Simulation summary

compound	symmetry	case	theory	remark	result
β-NbBiO4	-	substitutional Pt on the Bi site (7-fold site), 12.5% Pt substitution	PBEsol	doubtful: the cell isn't fully relaxed	net spin moment of the cell 1 μB; largest spin moment on one atom 0.391 μB
NiRu2Ba3O9	P-3m1, no. 164	neutral Ba vacancy defect (site 2 of 2), supercell of 30 atoms	r2SCAN-L	not the ground state	net spin moment of the cell 14 μB; largest spin moment on one atom 1.804 μB
delafossite InCuO2	-	substitutional Ir on the Cu site, substituted fraction x = 1/13	AM05	doubtful: the moment doesn't fit the electron count, so bands are partly filled on this k-mesh	net spin moment of the cell 2.249 μB; largest spin moment on one atom 1.498 μB
NiBaO2	Cmcm, no. 63	substitutional In on the Ni site, substituted fraction x = 1/8	PBEsol	-	net spin moment of the cell 1.001 μB; largest spin moment on one atom 0.363 μB
Ga4BaO7	Pmn2_1, no. 31	substitutional Zn on the Ga site (site 2 of 2), substituted fraction x = 1/16	PBEsol	-	net spin moment of the cell 1 μB; largest spin moment on one atom 0.224 μB
MgTe	R-3m, no. 166	substitutional Bi on the Te site, substituted fraction x = 1/14	r2SCAN+D4	-	net spin moment of the cell 1 μB; largest spin moment on one atom 0.304 μB
In4Al2NP5	Pm	Ge substituting for P (site 4 of 5), 1 in 10	SCAN+rVV10	doubtful: the moment doesn't fit the electron count, so bands are partly filled on this k-mesh	net spin moment of the cell 0.703 μB; largest spin moment on one atom 0.169 μB
V5S8	C2/m	Te substituting for S (site 2 of 3), 1 in 16	r2SCAN	doubtful: the moment doesn't fit the electron count, so bands are partly filled on this k-mesh	net spin moment of the cell 6.535 μB; largest spin moment on one atom 1.882 μB
Ba3V2O8	R-3m	As substituting for O (5-fold site), 1 in 16	r2SCAN	-	net spin moment of the cell 1 μB; largest spin moment on one atom 0.376 μB
Zn3MoN4	Pmn21	S substituting for N (site 2 of 3), 1 in 16	r2SCAN+rVV10	-	net spin moment of the cell 1 μB; largest spin moment on one atom 0.357 μB
ZnCr2GeO6	R3	Ga substituting for Ge, 1 in 4	PBEsol	-	net spin moment of the cell 23 μB; largest spin moment on one atom 2.477 μB
Be2CsI5	C2, no. 5	substitutional S on the I site (site 1 of 3), substituted fraction x = 1/20	TM	-	net spin moment of the cell 1 μB; largest spin moment on one atom 0.411 μB
Al4Ga3As7	Cm, no. 8	neutral Al vacancy defect (site 1 of 4), supercell of 28 atoms	r2SCAN	doubtful: the moment doesn't fit the electron count, so bands are partly filled on this k-mesh	net spin moment of the cell 1.145 μB; largest spin moment on one atom 0.217 μB
Ga4SrBaO8	Imm2, no. 44	neutral Ga vacancy defect, supercell of 28 atoms	TASK	-	net spin moment of the cell 3.003 μB; largest spin moment on one atom 0.726 μB
InAg5F8	I-4, no. 82	neutral O interstitial, supercell of 28 atoms	PBEsol	-	net spin moment of the cell 2.07 μB; largest spin moment on one atom 0.711 μB
Al5In3P8	R3m, no. 160	neutral P vacancy defect (site 3 of 8), supercell of 48 atoms	r2SCAN	doubtful	net spin moment of the cell 1 μB
Sn2Sr6O	P2_1/c, no. 14	neutral O vacancy defect, supercell of 36 atoms	HISS	doubtful: the k-mesh, or the interpolation on it, may be too coarse	net spin moment of the cell 2 μB; largest spin moment on one atom 0.087 μB
Mn3NaO6	C2/m, no. 12	substitutional S on the O site (site 1 of 2), substituted fraction x = 1/18	PBEsol	-	net spin moment of the cell 24 μB; largest spin moment on one atom 2.351 μB
Zn4STe3	P3m1, no. 156	substitutional Au on the Zn site (site 4 of 4), substituted fraction x = 1/16	PBEsol	doubtful: the moment doesn't fit the electron count, so bands are partly filled on this k-mesh	net spin moment of the cell 0.525 μB; largest spin moment on one atom 0.075 μB
Ba3Fe3Si2TaO14	P321	neutral Fe vacancy, 46-atom cell	r2SCAN	not the ground state	net spin moment of the cell 22 μB; largest spin moment on one atom 3.923 μB
Ti2ZrGeO8	Cmm2, no. 35	neutral Ti vacancy defect (site 1 of 2), supercell of 48 atoms	r2SCAN	-	net spin moment of the cell 2 μB; largest spin moment on one atom 0.724 μB
Al5InSb6	Pm, no. 6	neutral In vacancy defect, supercell of 48 atoms	r2SCAN	doubtful	net spin moment of the cell 0.257 μB; largest spin moment on one atom 0.061 μB
kaliochalcite (KH3Cu2S2O10)	-	neutral O vacancy defect (site 4 of 4), supercell of 36 atoms	LDA+U	doubtful	net spin moment of the cell 2 μB; largest spin moment on one atom 0.701 μB
Tl2PdBr4	P4/mmm	neutral Br vacancy, 28-atom cell	LDA	-	net spin moment of the cell 0.999 μB; largest spin moment on one atom 0.606 μB
LaSr2SbO6	P2_1/c, no. 14	neutral Sr vacancy defect, supercell of 40 atoms	PBEsol	-	net spin moment of the cell 2 μB; largest spin moment on one atom 0.160 μB
B-V2O5	C2/c, no. 15	substitutional Pt on the vanadium site, 8.33% Pt substitution	r2SCAN+D3(BJ)-ATM	-	net spin moment of the cell 1 μB; largest spin moment on one atom 0.422 μB
Pb2Ga13As12Sb3	Cm, no. 8	dopants far apart	optB88-vdW	-	net spin moment of the cell 0.000 μB; largest spin moment on one atom 0.000 μB
AlTl2NaF6	Fm-3m, no. 225	substitutional Hg on the Tl site, substituted fraction x = 1/8	r2SCAN	-	net spin moment of the cell 1 μB; largest spin moment on one atom 0.559 μB
Zn4Mg2S3Se3	Cm, no. 8	neutral Zn vacancy defect (site 4 of 4), supercell of 24 atoms	r2SCAN	doubtful: the moment doesn't fit the electron count, so bands are partly filled on this k-mesh	net spin moment of the cell 1.229 μB; largest spin moment on one atom 0.212 μB
AlSc4Y2N7	R-3m, no. 166	neutral Y vacancy defect, supercell of 42 atoms	r2SCAN+D3(BJ)	doubtful	net spin moment of the cell 0.000 μB; largest spin moment on one atom 0.000 μB
Cu2Sr5O8	I4/mmm, no. 139	neutral N interstitial, supercell of 45 atoms	OFR2	doubtful	net spin moment of the cell 0.012 μB; largest spin moment on one atom 0.004 μB
orthorhombic Cu2GeSe3	Imm2	Co substituting for Cu, 10% Co	HSE06	-	net spin moment of the cell 2.527 μB; largest spin moment on one atom 2.471 μB